Computed values

Calculations on ferroelectric orthorhombic (Pca2_1) Hf₀.₅Zr₀.₅O₂(111) sandwiched between short-circuited Pt(111) electrodes (6 cation planes thick, ordered alloy, fcc Pt strained to fit the film, abrupt single-domain model, polarization counted from cubic fluorite, with 1 O removed for each outermost cation at its top interface, polarized toward the top interface) with RPBE on r2SCAN+rVV10 geometries (remark: the same calculation in HSE06 missed its lab check; an electrode reconstructed; the film became polar in the plane at an interface) yield an electron barrier (interface that the polarization points away from) of 1.96 eV, an electron barrier (interface that the polarization points toward) of 1.09 eV, a hole barrier (interface that the polarization points away from) of 2.14 eV and a hole barrier (interface that the polarization points toward) of 3.01 eV.